DFT results

DFT (r2SCAN) run on CuMgSi in C2/m finished: quadrupole coupling size (Cu) = 9.85 MHz, highest NQR line (Cu) = 5.65 MHz, field gradient Vzz (Si) = 1.91 ×10²¹ V/m², field gradient's asymmetry (Si) = 0.75
DFT (r2SCAN) run on La₆Ge₂Si in Immm finished: states at the Fermi level = 0.74 per eV per atom
r²SCAN+rVV10 run on Sn₂EuI₆ in R-3m finished: electron mass (in the ab plane) = 0.28 m_e, electron mass (along c) = 8.2 m_e
r²SCAN+rVV10 run on FeSrGe in P4/nmm finished: electrons per atom (filled shells, Fe 3d) = 6.7, band centre from the Fermi level (filled shells, Fe 3d) = -2.60 eV, electrons per atom (filled shells, Ge 4s) = 1.6, band centre from the Fermi level (filled shells, Ge 4s) = -8.47 eV, electrons per atom (filled shells, Ge 4p) = 3.9, band centre from the Fermi level (filled shells, Ge 4p) = -2.22 eV
DFT (r2SCAN) run on V₂FeSe₄ in Cm finished: site moments (Fe) = 3.47 μB
DFT (r2SCAN) run on MgNiIrGa in F-43m finished: energy of formation = -0.42 eV per atom
r²SCAN+U run on MnMgP₂O₇ in P2₁/c finished: bulk over shear modulus = 2.08, longitudinal sound speed = 7.59 km/s, transverse sound speed = 4.11 km/s, mean sound speed = 4.59 km/s, Debye temperature = 607 K, minimum lattice thermal conductivity = 1.7 W/(m K)
DFT (r2SCAN) run on LaSeO₄Cl in C2/m finished: electron density of states mass = 2.8 m_e, effective density of conduction states at 300 K = 1.1e+20 per cm³, distance to the next conduction band = 0.45 eV, hole mass = 2.0 m_e, hole density of states mass = 9.4 m_e, effective density of valence states at 300 K = 7.2e+20 per cm³
DFT (r2SCAN) run on GaTiCu₂ in Fm-3m finished: reflectance (450 nm) = 36 %, reflectance (550 nm) = 37 %, reflectance (633 nm) = 42 %, reflectance (650 nm) = 44 %
DFT (r2SCAN) run on Ru₂MgAs₂ in I4/mmm finished: mean Bader charge (Mg) = 1.63 e, mean Bader charge (Ru) = -0.49 e, mean Bader charge (As) = -0.32 e
DFT (r2SCAN) run on AlGa₂Co₃ in P4/mmm finished: electrons per atom (filled shells, Co 3d) = 8.0, band centre from the Fermi level (filled shells, Co 3d) = -1.82 eV, electrons per atom (filled shells, Ga 4s) = 1.0, band centre from the Fermi level (filled shells, Ga 4s) = -7.80 eV, electrons per atom (filled shells, Ga 4p) = 2.4, band centre from the Fermi level (filled shells, Ga 4p) = -4.60 eV
r²SCAN+rVV10 run on AuAlTe2 in P-1 finished: volume = 28.9 Å³ per atom
DFT (r2SCAN) run on InCuRh₂ in Fm-3m finished: shear modulus = 59.2 GPa, Young's modulus = 161 GPa, Poisson ratio = 0.36, density = 10.9 g/cm³, hydrostatic bulk modulus = 187 GPa, universal anisotropy index = 2.5
r²SCAN+rVV10 run on Hf₂Cs₃P₅S₁₈ in Cc finished: electron mass (along b) = 1.6 m_e, electron mass (along a) = 1.8 m_e
r²SCAN+rVV10 run on CaAgCs₂Br₆ in P4/mmm finished: nearest neighbours (Ag–Br) = 2.65 Å, nearest neighbours (Ca–Br) = 2.76 Å, nearest neighbours (Cs–Br) = 3.84 Å
r²SCAN+rVV10 run on GaIrBa₂N in P4/mmm finished: resistivity times mean free path along worst axis = 28.3 ×10⁻¹⁶ Ω m²
DFT (r2SCAN) run on VHf₅Si₄ in P4/m finished: energy of formation = -0.80 eV per atom
DFT (r2SCAN) run on TaNi2Ru in I4/mmm finished: absorption of a small sphere in water (400 to 700 nm) = 7.9 μm²/μm³, absorption of a small sphere in water (700 to 1350 nm) = 3.1 μm²/μm³
r²SCAN+U run on MoInSr₂O₆ in P2₁/c finished: shear modulus = 70.1 GPa, Young's modulus = 183 GPa, Poisson ratio = 0.30, density = 6.03 g/cm³, hydrostatic bulk modulus = 156 GPa, universal anisotropy index = 0.08
DFT (r2SCAN) run on YLa₅ in Cmmm finished: energy of formation = 0.01 eV per atom
DFT (r2SCAN) run on Cu₄Pd₂Sr₃ in C2/m finished: unscreened plasma energy of free electrons = 4.75 eV, least unscreened plasma energy over polarisations = 3.72 eV, lowest plasmon = 7.06 eV, sunlight absorbed by an opaque piece = 46 %, daylight through a 10 nm film = 35 %, width of hyperbolic range = 0.00 eV
r²SCAN+U run on SrMnP₂O₈ in P-1 finished: energy above hull = 100 meV/atom, density = 3.68 g/cm³
DFT (r2SCAN) run on Nb₂BaNa₂O₇ in Imm2 finished: nearest neighbours (Nb–O) = 1.85 Å, nearest neighbours (Na–O) = 2.22 Å, nearest neighbours (Ba–O) = 2.78 Å
hybrid DFT (HSE06) run on C₁₅H₁₂N₂O₄ in P-1 finished: theoretical band gap = 2.79 eV
r²SCAN shifted to the HSE06 gap run on W₄Zn₃MgO₁₆ in P2 finished: onset of direct absorption at 1 per μm = 4.63 eV, theoretical onset above band gap = 0.14 eV, onset of direct absorption at 10 per μm = 4.99 eV, direct absorption at 589 nm = 0.00 per μm, efficiency of an ideal solar cell 0.5 μm thick by direct absorption = 0.0 %
r²SCAN + SOC run on HgMgSe₂ in P2₁/m finished: valence spin splitting = 0.00 meV, valence spin splitting coefficient α = 0.00 eV Å, conduction spin splitting = 0.00 meV, conduction spin splitting coefficient α = 0.00 eV Å
r²SCAN+rVV10 run on Zn₂AgRbCl₆ in C2/c finished: volume = 27.9 Å³ per atom
DFT (r2SCAN) run on ZrTi2Ni2Pd2As4 in Pm finished: elastic constant (C44) = 69.8 GPa, elastic constant (C55) = 50.6 GPa, elastic constant (C66) = 69.5 GPa, elastic constant (C15) = 1.7 GPa, elastic constant (C25) = 2.7 GPa, elastic constant (C35) = 2.9 GPa
DFT (r2SCAN) run on PtGd₃ in Pnma finished: resistivity times mean free path along worst axis = 43.7 ×10⁻¹⁶ Ω m², spin polarisation of current = -16 %
r²SCAN+rVV10 run on CrNaGeSe₃ in P2₁/m finished: mean spins with what they induce (Cr) = 3 μB
hybrid DFT (HSE06) run on ZnAu2SnTe4 in I-42m finished: theoretical band gap with spin-orbit coupling = 0.00 eV
DFT (r2SCAN) run on RhCuLiF₆ in C2/c finished: distance to the next valence band of its spin = 0.19 eV